bare InP(110), surface In atom (bonded to 3 P, and to O of the adsorbate; 0.5 Å below the adsorbate-free surface's top heavy atom; one of 2 alike) beside the adsorbed product of the step MoO2Cl2 → MoO2Cl* + Cl*, coverage 0.68 per nm² by PBEsol ΔSCF on r2SCAN+rVV10 geometries (remark: its lab check passed, but had no case like this; its calibration, in a metal, may not carry over; the product may have lower forms) => core-level In 3d5/2 binding energy (from the vacuum level of the adsorbate-free surface, calibrated to one measured line) 449.16 eV
clean a-InGaZnO4 slab, surface In atom (bonded to 4 O, and to F of the adsorbate; 1.0 Å below the adsorbate-free surface's top heavy atom) beside intact adsorbed XeF2, areal coverage of 0.86 per square nanometer by r2SCAN ΔSCF on r2SCAN+rVV10 geometries (remark: its lab check passed, but had no case like this; one small patch, and a learned potential made the glass; its calibration, in a metal, may not carry over; at best metastable, as a reacted form is lower) => core-level In 3d5/2 binding energy (from the vacuum level of the adsorbate-free surface, calibrated to one measured line) 450.13 eV